PBEsol+SOC gives Pd6FeCoAg4 [I4/mmm, no. 139] (remark: not the ground state; doubtful: it includes the strain energy of another functional's geometry) an alloy formation enthalpy from the P4/mmm parent compounds Pd3FeAg2 and Pd3CoAg2 of -12.70 meV/atom.